First-principles data

| Compound | Case | Method | Remark | Result |
|---|---|---|---|---|
| reaction Hf(NH2)Cp2* → HfCp2(NH)* + H* on Hf/N-terminated HfN(100) | - | optB88-vdW//rev-vdW-DF2 | the same calculation in rev-vdW-DF2 missed its lab check | activation barrier from the adsorbed reactant 1.07 eV |
| TiO2(001) (anatase, hydroxylated, terminal OH at 4.7 nm⁻²) | N atom (bonded to 3 Si, and to Ti of the surface) of intact adsorbed trisilylamine, coverage 0.78 per nm² | PBEsol ΔSCF on r2SCAN+rVV10 geometries | its lab check passed, but had no case like this; the real surface's full reconstruction is left out | core-level N 1s binding energy (from the vacuum level of the adsorbate-free surface, calibrated to one measured line) 403.19 eV |